Simulation summary

Task: estimate the r²SCAN result for N on O's site near the interface of amorphous HfO2 on amorphous InGa3Zn2O8 (2.3 Å into the amorphous InGa3Zn2O8 from interface 1) (remark: one site in one model; the glass itself may hold the carrier; includes a wider rearrangement of the stack; its depth differs with its charge; the same calculation in HSE06 missed its lab check).
Answer: (+5/+4) charge transition level above the VBM of amorphous InGa3Zn2O8 0.19 eV, (+4/+1) charge transition level above the VBM of amorphous InGa3Zn2O8 1.35 eV and (+4/0) charge transition level above the VBM of amorphous InGa3Zn2O8 1.32 eV